formula  symmetry  case  method  remark  E_f [eV/atom]
Al2Lu6CO  P4/mmm  superlattice with a 1 + 1 repeat  MS2  doubtful: it includes the strain energy of another functional's geometry  -0.9
MoWB  P4/mbm  1 + 1 superlattice  r2SCAN+SOC  -  -0.3